According to PET-OMat-S (machine-learned potential), Hf$_{2}$RuNi (space group P4/mmm) has a volume of 16.6 A^3/atom.